Relaxed structures from a DFT study of Ni on Si's site at the C core of the Lomer edge dislocation in SiC (F-43m)

They can include metastable forms and reference structures, such as a clean host or a free molecule. Learned potentials proposed many of the starting structures, and made any amorphous part.

The defect in the dipole's cell (C280NiSi279, charge +2, net moment 1.9 μB), relaxed in r2SCAN:
560
Lattice="15.3561 -15.482 -1.5404 15.3562 15.482 1.5401 0 0 12.3218" pbc="T T T"
Si 15.319 -13.818 0.001
C 13.919 -12.65 0.001
C 16.971 -12.725 0.001
Si 15.754 -9.393 0.003
Si 18.83 -9.441 0.001
Si 12.741 -9.318 0.001
Si 9.731 -9.208 0.001
C 20.432 -8.353 0.001
C 14.278 -8.265 0
C 17.316 -8.302 0.001
C 8.188 -8.198 -0.001
C 11.271 -8.209 0
Si 6.647 -5.163 0
Si 9.726 -5.163 0
Si 12.735 -5.074 0
Si 15.73 -4.99 0
Si 18.817 -4.95 0
Si 21.958 -4.885 0.001
Si 25.115 -4.878 -0.002
C 8.187 -4.178 0.001
C 5.176 -4.061 0.001
C 11.198 -4.059 0
C 14.162 -3.905 0
C 17.211 -3.859 0
C 20.334 -3.79 0
C 26.741 -3.78 -0.005
C 23.533 -3.696 0.001
Si 7.035 -1.042 0.001
Si 9.337 -1.041 0
Si 4.18 -0.677 0.001
Si 12.191 -0.675 0
Si 1.129 -0.582 0.001
Si 15.243 -0.582 0
Si 18.348 -0.518 0.001
Si 28.738 -0.513 -0.001
Si 21.538 -0.371 0.005
Si 25.551 -0.348 -0.006
C 15.069 -14.905 1.541
Si 14.08 -11.562 1.541
Si 17.127 -11.631 1.541
C 18.762 -10.561 1.541
C 15.667 -10.488 1.541
C 12.679 -10.374 1.541
Si 8.187 -7.185 1.541
Si 11.274 -7.187 1.541
Si 14.289 -7.196 1.54
Si 17.327 -7.191 1.54
Si 20.434 -7.205 1.541
Si 23.542 -7.207 1.54
C 6.641 -6.179 1.541
C 9.734 -6.178 1.541
C 12.779 -6.119 1.54
C 15.787 -6.081 1.54
C 18.867 -6.073 1.54
C 21.986 -6.035 1.541
Si 8.186 -3.175 1.54
Si 5.248 -3.019 1.541
Si 11.124 -3.018 1.54
Si 14.037 -2.822 1.54
Si 17.092 -2.76 1.54
Si 20.25 -2.67 1.541
Si 26.837 -2.665 1.538
Si 23.536 -2.541 1.538
C 6.77 -2.05 1.541
C 9.604 -2.049 1.54
C 3.93 -1.758 1.541
C 12.443 -1.755 1.54
C 15.461 -1.668 1.54
C 18.555 -1.611 1.54
C 28.53 -1.608 1.539
C 21.767 -1.482 1.541
C 25.318 -1.482 1.535
Si 6.239 1.438 1.541
Si 10.132 1.44 1.54
Si 3.053 1.599 1.541
Si 13.32 1.6 1.54
Si 16.411 1.661 1.54
Si 19.434 1.755 1.541
Si 27.657 1.761 1.542
Si 22.253 2.084 1.545
C 8.189 2.41 1.541
C 4.782 2.655 1.541
C 11.593 2.655 1.541
C 14.761 2.756 1.54
C 17.815 2.827 1.541
C 20.701 3.043 1.541
C 26.388 3.046 1.541
C 23.544 3.319 1.541
Si 6.623 5.946 1.541
Si 9.752 5.947 1.541
Si 12.901 6.04 1.541
Si 15.981 6.084 1.54
Si 18.992 6.159 1.539
Si 22.004 6.27 1.538
C 8.187 7.112 1.541
C 11.298 7.131 1.541
C 14.416 7.177 1.541
C 17.455 7.214 1.54
C 20.463 7.269 1.538
Si 18.995 10.407 1.541
Si 12.912 10.537 1.536
Si 15.999 10.492 1.541
C 14.516 11.625 1.54
C 17.567 11.575 1.541
Si 24.835 2.089 1.553
Si 15.319 -13.818 3.081
C 13.919 -12.65 3.081
C 16.971 -12.725 3.081
Si 15.754 -9.393 3.079
Si 18.83 -9.441 3.08
Si 12.741 -9.318 3.08
Si 9.731 -9.207 3.081
C 20.432 -8.352 3.08
C 14.278 -8.265 3.08
C 17.316 -8.302 3.08
C 8.188 -8.198 3.082
C 11.271 -8.208 3.081
Si 6.647 -5.163 3.081
Si 9.726 -5.163 3.081
Si 12.735 -5.074 3.081
Si 15.731 -4.99 3.08
Si 18.818 -4.95 3.08
Si 21.963 -4.881 3.081
Si 25.12 -4.878 3.081
C 8.187 -4.178 3.081
C 5.176 -4.061 3.081
C 11.198 -4.059 3.08
C 14.163 -3.905 3.08
C 17.213 -3.859 3.08
C 20.337 -3.791 3.08
C 26.748 -3.787 3.081
C 23.542 -3.69 3.081
Si 7.034 -1.042 3.081
Si 9.337 -1.041 3.08
Si 4.179 -0.677 3.081
Si 12.191 -0.675 3.08
Si 1.129 -0.582 3.082
Si 15.243 -0.582 3.08
Si 18.35 -0.518 3.08
Si 28.739 -0.515 3.081
Si 21.545 -0.369 3.08
Si 25.548 -0.357 3.081
C 5.901 0.378 3.081
C 10.472 0.38 3.081
C 2.801 0.516 3.082
C 13.573 0.517 3.08
C 16.662 0.576 3.08
C 19.76 0.67 3.08
C 27.329 0.675 3.081
C 22.728 1.062 3.081
C 24.36 1.063 3.081
Si 8.188 3.58 3.081
Si 4.91 3.762 3.081
Si 11.464 3.763 3.081
Si 14.603 3.85 3.081
Si 17.653 3.916 3.081
Si 20.606 4.098 3.08
Si 26.483 4.102 3.081
Si 23.544 4.289 3.081
C 6.597 4.784 3.081
C 9.778 4.785 3.081
C 12.969 4.921 3.081
C 16.065 4.991 3.081
C 19.054 5.105 3.081
C 22.014 5.266 3.081
C 25.075 5.267 3.081
Si 11.295 8.281 3.08
Si 14.405 8.291 3.08
Si 17.442 8.283 3.081
Si 20.458 8.291 3.081
C 12.862 9.412 3.079
C 15.943 9.399 3.081
C 18.954 9.359 3.081
C 9.742 9.451 3.08
Si 14.638 12.724 3.081
Si 17.691 12.66 3.081
C 16.268 13.813 3.081
C 15.069 -14.903 4.623
Si 14.089 -11.553 4.615
Si 17.131 -11.628 4.62
C 18.764 -10.559 4.62
C 15.673 -10.483 4.617
C 12.681 -10.374 4.621
Si 8.188 -7.184 4.622
Si 11.275 -7.187 4.621
Si 14.289 -7.197 4.621
Si 17.327 -7.192 4.62
Si 20.434 -7.205 4.62
Si 23.542 -7.207 4.621
C 6.641 -6.178 4.622
C 9.735 -6.178 4.621
C 12.779 -6.119 4.621
C 15.787 -6.082 4.621
C 18.866 -6.074 4.62
C 21.986 -6.035 4.62
Si 8.186 -3.175 4.621
Si 5.248 -3.018 4.622
Si 11.124 -3.018 4.621
Si 14.037 -2.822 4.62
Si 17.092 -2.76 4.62
Si 20.25 -2.67 4.62
Si 26.837 -2.665 4.624
Si 23.536 -2.541 4.623
C 6.77 -2.05 4.621
C 9.604 -2.049 4.621
C 3.93 -1.758 4.622
C 12.443 -1.755 4.621
C 15.461 -1.668 4.62
C 18.555 -1.612 4.62
C 28.53 -1.608 4.623
C 21.767 -1.482 4.62
C 25.318 -1.482 4.627
Si 6.239 1.438 4.621
Si 10.132 1.44 4.621
Si 3.053 1.599 4.622
Si 13.32 1.6 4.621
Si 16.411 1.661 4.62
Si 19.434 1.755 4.619
Si 27.657 1.761 4.62
Si 22.253 2.084 4.616
Si 24.835 2.088 4.61
C 8.189 2.41 4.621
C 4.782 2.655 4.621
C 11.593 2.655 4.621
C 14.761 2.756 4.621
C 17.815 2.827 4.621
C 20.701 3.043 4.621
C 26.388 3.046 4.621
C 23.544 3.319 4.62
Si 6.623 5.947 4.621
Si 9.752 5.948 4.621
Si 12.901 6.041 4.621
Si 15.98 6.085 4.621
Si 18.992 6.159 4.622
Si 22.004 6.27 4.623
C 8.188 7.113 4.621
C 11.298 7.132 4.621
C 14.415 7.179 4.621
C 17.454 7.214 4.622
C 20.463 7.269 4.623
Si 18.995 10.407 4.622
Si 12.912 10.536 4.621
Si 15.999 10.493 4.622
C 14.517 11.624 4.622
C 17.567 11.575 4.622
C 24.35 1.059 6.147
Si 15.33 -13.812 6.16
C 16.978 -12.721 6.161
C 13.942 -12.63 6.152
Si 15.754 -9.393 6.16
Si 18.831 -9.441 6.161
Si 12.742 -9.319 6.161
Si 9.732 -9.207 6.162
C 20.433 -8.352 6.161
C 14.279 -8.265 6.161
C 17.317 -8.302 6.161
C 8.189 -8.198 6.162
C 11.272 -8.209 6.162
Si 6.647 -5.162 6.161
Si 9.726 -5.162 6.161
Si 12.735 -5.074 6.161
Si 15.73 -4.99 6.161
Si 18.817 -4.95 6.161
Si 21.958 -4.885 6.16
Si 25.115 -4.878 6.163
C 8.188 -4.178 6.161
C 5.176 -4.06 6.162
C 11.198 -4.059 6.161
C 14.163 -3.905 6.161
C 17.211 -3.859 6.16
C 20.334 -3.79 6.161
C 26.741 -3.78 6.167
C 23.533 -3.696 6.16
Si 7.035 -1.042 6.162
Si 9.337 -1.041 6.161
Si 4.18 -0.677 6.162
Si 12.191 -0.675 6.161
Si 1.129 -0.581 6.163
Si 15.243 -0.582 6.16
Si 18.348 -0.518 6.159
Si 28.738 -0.513 6.163
Si 21.538 -0.372 6.156
Si 25.551 -0.348 6.168
C 5.901 0.378 6.162
C 10.472 0.38 6.161
C 2.801 0.517 6.162
C 13.573 0.517 6.161
C 16.662 0.576 6.16
C 19.759 0.67 6.159
C 27.331 0.68 6.166
C 22.728 1.058 6.155
Si 8.188 3.58 6.161
Si 4.911 3.763 6.161
Si 11.465 3.763 6.161
Si 14.604 3.85 6.161
Si 17.654 3.915 6.16
Si 20.609 4.093 6.161
Si 26.485 4.102 6.158
Si 23.553 4.281 6.161
C 6.598 4.784 6.161
C 9.779 4.785 6.161
C 12.97 4.921 6.161
C 16.067 4.99 6.161
C 19.057 5.102 6.163
C 22.02 5.258 6.167
C 25.077 5.266 6.163
Si 11.295 8.281 6.162
Si 14.405 8.291 6.163
Si 17.442 8.284 6.162
Si 20.457 8.293 6.162
C 12.862 9.412 6.163
C 15.943 9.4 6.162
C 18.953 9.36 6.162
C 9.742 9.451 6.162
Si 14.638 12.725 6.162
Si 17.691 12.66 6.162
C 16.268 13.814 6.162
C 15.089 -14.894 7.702
Si 14.09 -11.554 7.702
Si 17.132 -11.628 7.702
C 18.765 -10.559 7.702
C 15.674 -10.484 7.702
C 12.68 -10.377 7.702
Si 8.188 -7.183 7.702
Si 11.275 -7.187 7.702
Si 14.289 -7.197 7.701
Si 17.326 -7.192 7.701
Si 20.433 -7.206 7.701
Si 23.541 -7.208 7.701
C 6.641 -6.178 7.702
C 9.736 -6.177 7.701
C 12.779 -6.119 7.701
C 15.787 -6.082 7.701
C 18.865 -6.074 7.701
C 21.984 -6.037 7.701
Si 8.186 -3.175 7.702
Si 5.248 -3.018 7.702
Si 11.124 -3.018 7.701
Si 14.036 -2.822 7.701
Si 17.089 -2.761 7.7
Si 20.241 -2.671 7.701
Si 26.837 -2.657 7.722
Si 23.513 -2.547 7.704
C 6.77 -2.05 7.702
C 9.604 -2.049 7.701
C 3.93 -1.758 7.702
C 12.443 -1.755 7.701
C 15.46 -1.668 7.701
C 18.552 -1.611 7.701
C 28.526 -1.605 7.706
C 21.757 -1.478 7.701
C 25.261 -1.507 7.692
Si 6.241 1.438 7.702
Si 10.133 1.439 7.701
Si 3.057 1.601 7.702
Si 13.32 1.6 7.701
Si 16.412 1.661 7.7
Si 19.434 1.752 7.698
Si 27.692 1.785 7.693
Si 22.257 2.075 7.684
Si 24.863 2.062 7.663
C 8.19 2.41 7.701
C 4.785 2.656 7.702
C 11.593 2.655 7.701
C 14.762 2.755 7.701
C 17.817 2.825 7.701
C 20.708 3.035 7.704
C 26.393 3.042 7.702
C 23.559 3.297 7.711
Si 6.623 5.946 7.701
Si 9.752 5.947 7.702
Si 12.901 6.04 7.702
Si 15.982 6.084 7.702
Si 18.993 6.159 7.702
Si 22.005 6.271 7.703
C 8.188 7.112 7.701
C 11.298 7.131 7.702
C 14.417 7.177 7.702
C 17.455 7.214 7.702
C 20.464 7.269 7.703
Si 18.995 10.408 7.702
Si 12.912 10.537 7.707
Si 15.999 10.493 7.703
C 14.516 11.625 7.704
C 17.567 11.575 7.702
Si 15.33 -13.812 9.245
C 16.978 -12.721 9.243
Si 15.754 -9.393 9.243
Si 18.831 -9.441 9.242
Si 12.742 -9.319 9.242
Si 9.732 -9.207 9.241
C 20.432 -8.353 9.242
C 14.279 -8.265 9.241
C 17.316 -8.302 9.242
C 8.189 -8.198 9.241
C 11.272 -8.209 9.241
Si 6.647 -5.162 9.242
Si 9.726 -5.162 9.242
Si 12.735 -5.074 9.241
Si 15.729 -4.99 9.241
Si 18.815 -4.951 9.241
Si 21.956 -4.887 9.242
Si 25.113 -4.881 9.242
C 8.187 -4.178 9.242
C 5.176 -4.06 9.242
C 11.198 -4.059 9.241
C 14.162 -3.905 9.241
C 17.21 -3.859 9.241
C 20.332 -3.791 9.241
C 26.745 -3.792 9.242
C 23.527 -3.697 9.242
Si 7.036 -1.042 9.242
Si 9.338 -1.041 9.241
Si 4.183 -0.677 9.242
Si 12.191 -0.675 9.241
Si 1.137 -0.582 9.243
Si 15.242 -0.582 9.241
Si 18.344 -0.52 9.241
Si 28.745 -0.509 9.242
Si 21.511 -0.378 9.241
Ni 25.526 -0.343 9.242
C 5.903 0.379 9.242
C 10.473 0.38 9.242
C 2.807 0.518 9.242
C 13.573 0.517 9.241
C 16.661 0.576 9.241
C 19.758 0.667 9.241
C 27.45 0.77 9.242
C 22.741 1.044 9.241
C 24.267 1.034 9.242
Si 8.188 3.58 9.242
Si 4.912 3.763 9.242
Si 11.465 3.763 9.242
Si 14.605 3.85 9.241
Si 17.656 3.914 9.241
Si 20.612 4.093 9.241
Si 26.484 4.099 9.242
Si 23.554 4.279 9.242
C 6.599 4.784 9.242
C 9.779 4.785 9.242
C 12.971 4.921 9.242
C 16.068 4.989 9.242
C 19.058 5.101 9.242
C 22.022 5.257 9.242
C 25.078 5.264 9.242
Si 11.294 8.279 9.242
Si 14.405 8.289 9.242
Si 17.442 8.284 9.242
Si 20.458 8.293 9.242
C 9.74 9.449 9.242
C 12.863 9.408 9.242
C 15.943 9.399 9.242
C 18.953 9.361 9.242
Si 14.636 12.725 9.244
Si 17.691 12.66 9.242
C 16.268 13.814 9.243
C 13.942 -12.63 9.252
C 15.069 -14.903 10.781
Si 14.089 -11.553 10.789
Si 17.131 -11.628 10.784
C 18.764 -10.559 10.783
C 15.673 -10.483 10.786
C 12.681 -10.374 10.783
Si 8.187 -7.184 10.781
Si 11.275 -7.187 10.782
Si 14.289 -7.197 10.782
Si 17.326 -7.192 10.782
Si 20.433 -7.206 10.782
Si 23.541 -7.208 10.782
C 6.641 -6.178 10.782
C 9.735 -6.178 10.782
C 12.779 -6.119 10.781
C 15.787 -6.082 10.782
C 18.865 -6.074 10.782
C 21.984 -6.037 10.782
Si 8.186 -3.175 10.782
Si 5.248 -3.019 10.783
Si 11.123 -3.018 10.782
Si 14.036 -2.822 10.781
Si 17.089 -2.761 10.782
Si 20.241 -2.671 10.782
Si 26.837 -2.657 10.762
Si 23.513 -2.547 10.779
C 6.769 -2.05 10.782
C 9.604 -2.049 10.782
C 3.93 -1.758 10.783
C 12.442 -1.755 10.782
C 15.46 -1.668 10.781
C 18.552 -1.611 10.782
C 28.526 -1.605 10.779
C 21.757 -1.477 10.781
C 25.261 -1.506 10.792
Si 6.241 1.438 10.782
Si 10.133 1.439 10.782
Si 3.057 1.601 10.783
Si 13.32 1.6 10.782
Si 16.412 1.661 10.782
Si 19.434 1.752 10.784
Si 27.693 1.785 10.791
Si 22.256 2.075 10.798
Si 24.863 2.062 10.821
C 8.189 2.41 10.782
C 4.785 2.656 10.783
C 11.593 2.655 10.782
C 14.762 2.755 10.782
C 17.817 2.825 10.782
C 20.708 3.035 10.779
C 26.393 3.042 10.782
C 23.559 3.297 10.773
Si 6.623 5.946 10.782
Si 9.752 5.947 10.782
Si 12.901 6.04 10.782
Si 15.982 6.083 10.782
Si 18.993 6.159 10.781
Si 22.005 6.271 10.78
C 8.187 7.112 10.782
C 11.298 7.131 10.782
C 14.417 7.177 10.782
C 17.455 7.213 10.782
C 20.464 7.269 10.781
Si 18.995 10.408 10.782
Si 12.912 10.531 10.782
Si 15.999 10.492 10.782
C 14.515 11.624 10.783
C 17.566 11.575 10.783
C 5.901 0.378 12.322
C 10.472 0.38 12.322
C 2.801 0.517 12.323
C 13.573 0.517 12.322
C 16.662 0.576 12.322
C 19.759 0.67 12.323
C 27.331 0.68 12.318
C 22.728 1.058 12.328
C 24.35 1.059 12.337
Si 8.188 3.58 12.322
Si 4.911 3.763 12.323
Si 11.465 3.763 12.322
Si 14.604 3.85 12.322
Si 17.655 3.915 12.322
Si 20.609 4.094 12.322
Si 26.485 4.102 12.326
Si 23.553 4.281 12.322
C 6.598 4.784 12.323
C 9.778 4.785 12.322
C 12.97 4.921 12.322
C 16.067 4.99 12.322
C 19.057 5.102 12.32
C 22.02 5.258 12.316
C 25.077 5.266 12.321
Si 11.294 8.279 12.322
Si 14.405 8.289 12.322
Si 17.442 8.284 12.322
Si 20.457 8.293 12.321
C 9.74 9.449 12.322
C 12.863 9.409 12.322
C 15.943 9.399 12.322
C 18.953 9.36 12.322
Si 14.636 12.725 12.322
Si 17.691 12.659 12.323
C 16.268 13.814 12.322
